Simulation summary

Calculations on CaSnS3 in Cmcm with DFT-PBEsol yield an arithmetic mean of the Voigt and Reuss shear moduli of 32.44 GPa, an isotropic Young's modulus in the Voigt–Reuss–Hill (VRH) scheme of 83.55 GPa, a νH of 0.288, a vL (polycrystal) of 5.209 km s⁻¹ and a transverse wave speed cT in a polycrystalline solid of 2.844 km s⁻¹.
With PET-OMat-S (machine-learned potential), we obtain for ScTiBr₆ in R3̄ an arithmetic mean of the Voigt and Reuss shear moduli of 18.47 GPa, an isotropic Young's modulus in the Voigt–Reuss–Hill (VRH) scheme of 42.52 GPa, a single-crystal elastic constant C11 of 38.71 GPa, a single-crystal elastic constant C12 of 1.31 GPa, a single-crystal elastic constant C13 of 14.53 GPa and a single-crystal elastic constant C33 of 52.94 GPa.
With PET-OMat-S (machine-learned potential), we obtain for ordered TiSbTe₀.₅Se₀.₅ in Imm2 an arithmetic mean of the Voigt and Reuss shear moduli of 24.61 GPa, an isotropic Young's modulus in the Voigt–Reuss–Hill (VRH) scheme of 66.01 GPa, a νH of 0.341, a vL (polycrystal) of 3.888 km s⁻¹, a transverse wave speed cT in a polycrystalline solid of 1.908 km s⁻¹ and a ΘD (elastic) of 226.5 K.
With MACE-MPA-0 (machine-learned potential), we obtain for hafnium germanate in I4₁/amd an arithmetic mean of the Voigt and Reuss shear moduli of 76.84 GPa, an isotropic Young's modulus in the Voigt–Reuss–Hill (VRH) scheme of 204.2 GPa, a single-crystal elastic constant C11 of 337.7 GPa, a single-crystal elastic constant C12 of 81.29 GPa, a single-crystal elastic constant C13 of 137.8 GPa and a single-crystal elastic constant C33 of 429.8 GPa.
With rVV10, we obtain for ordered NiBr₀.₅Cl₁.₅ in P1̄ (P-1 order with 50% unlike pairs) (remark: doubtful: it relaxed to a cell whose proportions differ from the given one's by over 8%) an arithmetic mean of the Voigt and Reuss shear moduli of 9.97 GPa, an isotropic Young's modulus in the Voigt–Reuss–Hill (VRH) scheme of 26.46 GPa, a highest zone-center phonon frequency of the computed cell of 346.6 cm-1, a relative energy vs. the P1 ordering with 50% heteroatomic pairs of -0.995 meV/atom and a νH of 0.327.
Calculations on Al₅CuPtAg in P4mm with PET-OMat-S (machine-learned potential) yield an arithmetic mean of the Voigt and Reuss shear moduli of 22.15 GPa, an isotropic Young's modulus in the Voigt–Reuss–Hill (VRH) scheme of 61.94 GPa, a single-crystal elastic constant C11 of 139.7 GPa, a single-crystal elastic constant C12 of 88.25 GPa, a single-crystal elastic constant C13 of 78.28 GPa and a single-crystal elastic constant C33 of 141.3 GPa.
With MACE-MPA-0 (machine-learned potential), we obtain for Ca3AlNSb2 in Immm an arithmetic mean of the Voigt and Reuss shear moduli of 27.94 GPa, an isotropic Young's modulus in the Voigt–Reuss–Hill (VRH) scheme of 71.50 GPa, a νH of 0.280, a vL (polycrystal) of 4.707 km s⁻¹, a transverse wave speed cT in a polycrystalline solid of 2.603 km s⁻¹ and a ΘD (elastic) of 302.4 K.
With MACE-MPA-0 (machine-learned potential), we obtain for Pt2Pd3 in I4/mmm an arithmetic mean of the Voigt and Reuss shear moduli of 58.35 GPa, an isotropic Young's modulus in the Voigt–Reuss–Hill (VRH) scheme of 158.9 GPa, a single-crystal elastic constant C11 of 304.4 GPa, a single-crystal elastic constant C12 of 110.7 GPa, a single-crystal elastic constant C13 of 166.6 GPa and a single-crystal elastic constant C33 of 229.7 GPa.
With PET-MAD-S 1.6 (machine-learned potential), we obtain for ZrTiMo2Si2 in Pmn21 (on the lattice of HfZrMo2Si2) an arithmetic mean of the Voigt and Reuss shear moduli of 94.71 GPa, an isotropic Young's modulus in the Voigt–Reuss–Hill (VRH) scheme of 233.8 GPa, a νH of 0.234, a vL (polycrystal) of 6.519 km s⁻¹, a transverse wave speed cT in a polycrystalline solid of 3.841 km s⁻¹ and a ΘD (elastic) of 495.9 K.
Calculations on InTi₄N₃ in P6₃/mmc with MACE-MPA-0 (machine-learned potential) yield an arithmetic mean of the Voigt and Reuss shear moduli of 113.2 GPa, an isotropic Young's modulus in the Voigt–Reuss–Hill (VRH) scheme of 284.7 GPa, a single-crystal elastic constant C11 of 343.4 GPa, a single-crystal elastic constant C12 of 106.6 GPa, a single-crystal elastic constant C13 of 123.1 GPa and a single-crystal elastic constant C33 of 369.8 GPa.
With DFT-PBEsol, we obtain for strontium hexaboride in Pm3̄m an arithmetic mean of the Voigt and Reuss shear moduli of 111.8 GPa, an isotropic Young's modulus in the Voigt–Reuss–Hill (VRH) scheme of 269.4 GPa, a single-crystal elastic constant C11 of 427.1 GPa, a single-crystal elastic constant C12 of 14.56 GPa, a single-crystal elastic constant C44 of 72.32 GPa and a νH of 0.205.
With DFT-PBEsol, we obtain for MnCaF₆ in P312 an arithmetic mean of the Voigt and Reuss shear moduli of 19.18 GPa, an isotropic Young's modulus in the Voigt–Reuss–Hill (VRH) scheme of 50.30 GPa, a single-crystal elastic constant C11 of 56.79 GPa, a single-crystal elastic constant C12 of 28.91 GPa, a single-crystal elastic constant C13 of 38.57 GPa and a single-crystal elastic constant C33 of 91.70 GPa.
With MACE-MPA-0 (machine-learned potential), we obtain for Al₄CoNi₂ in P4/mmm an arithmetic mean of the Voigt and Reuss shear moduli of 73.84 GPa, an isotropic Young's modulus in the Voigt–Reuss–Hill (VRH) scheme of 188.9 GPa, a single-crystal elastic constant C11 of 266.7 GPa, a single-crystal elastic constant C12 of 56.84 GPa, a single-crystal elastic constant C13 of 99.53 GPa and a single-crystal elastic constant C33 of 236.9 GPa.
With PET-OMat-S (machine-learned potential), we obtain for Ta₈Ge in I4/mmm (remark: doubtful: the cell is unstable against strain in DFT) an arithmetic mean of the Voigt and Reuss shear moduli of 48.04 GPa, an isotropic Young's modulus in the Voigt–Reuss–Hill (VRH) scheme of 132.3 GPa, a single-crystal elastic constant C11 of 220.7 GPa, a single-crystal elastic constant C12 of 181.0 GPa, a single-crystal elastic constant C13 of 143.9 GPa and a single-crystal elastic constant C33 of 239.6 GPa.
Calculations on Ga₂RhHf₆ in P6̄2m with SevenNet-0 (machine-learned potential) yield an arithmetic mean of the Voigt and Reuss shear moduli of 11.13 GPa, an isotropic Young's modulus in the Voigt–Reuss–Hill (VRH) scheme of 32.32 GPa, a single-crystal elastic constant C11 of 126.5 GPa, a single-crystal elastic constant C12 of 108.5 GPa, a single-crystal elastic constant C13 of 106.4 GPa and a single-crystal elastic constant C33 of 114.0 GPa.
Calculations on SnCuTlTe₃ in P2₁/m with PET-OMAD-S (machine-learned potential) yield an arithmetic mean of the Voigt and Reuss shear moduli of 14.86 GPa, an isotropic Young's modulus in the Voigt–Reuss–Hill (VRH) scheme of 38.37 GPa, a νH of 0.291, a vL (polycrystal) of 2.606 km s⁻¹, a transverse wave speed cT in a polycrystalline solid of 1.414 km s⁻¹ and a ΘD (elastic) of 153.5 K.